Simulation summary

Compound  Symmetry  Case  Theory  Remark  Result
bare W(110) against amorphous Si₃N₄ having 4.3 NH₂ and 4.3 NH sites per nm²  -  initial uptake of Mo(C6H6)2 after the inhibitor bis(dimethylamino)dimethylsilane (100 Pa; a layer with a one-molecule gap in each cell wherever it stays), precursor supplied at 10 Pa  transition-state theory on rev-vdW-DF2//r2SCAN+rVV10 (no better than guessing on published processes)  this method missed its lab check on sticking probabilities; first steps on ideal surfaces, not a film's selectivity; one patch of a glass that a learned potential made; the limits are for a further step that takes 1 s or no time; the slab has a lower form; this approach missed its lab check on selectivity; uptake on Si3N4 may be too low; uptake on W(110) may be too high  lower limit of the common logarithm of the W(110)-to-Si₃N₄ uptake-rate ratio at 150 °C 18.0; lower limit of the common logarithm of the W(110)-to-Si₃N₄ uptake-rate ratio at 250 °C 15.6; lower limit of the common logarithm of the W(110)-to-Si₃N₄ uptake-rate ratio at 350 °C 13.9; upper limit of the log10 uptake-rate ratio W(110)/Si₃N₄ at 150 °C 21.6; upper limit of the log10 uptake-rate ratio W(110)/Si₃N₄ at 250 °C 18.3; upper limit of the log10 uptake-rate ratio W(110)/Si₃N₄ at 350 °C 16.0
initially bare anatase TiO2(101), after replacing 3.4 O per nm² by S  -  1.16 nm² cell  rev-vdW-DF2//r2SCAN+rVV10  -  ΔE_vac vs. the unmodified surface (referenced to the potential deep in the slab) 0.50 eV
Rh  Fm-3m  [111] compression with full transverse and shear relaxation  RPBE  -  true compressive stress at 0.8% compression 3.46 GPa; true compressive stress at 2% compression 8.99 GPa; true compressive stress at 4% compression 19.1 GPa; true compressive stress at 6% compression 30.1 GPa; true compressive stress at 8% compression 41.2 GPa; true compressive stress at 10% compression 51.9 GPa
gas-phase reaction Mo(C4H6)(CO)4 → Mo(C4H6)(CO)3 + CO  -  C4H6: butadiene  a collision-limit estimate on CCSD(T)//PBE0-D3(BJ)  not checked against measurements  log10 of the upper-bound first-order rate constant (s⁻¹) in the high-pressure limit at 200 °C 4.1; log10 of the upper-bound first-order rate constant (s⁻¹) in the high-pressure limit at 300 °C 6.5; log10 of the upper-bound first-order rate constant (s⁻¹) in the high-pressure limit at 400 °C 8.2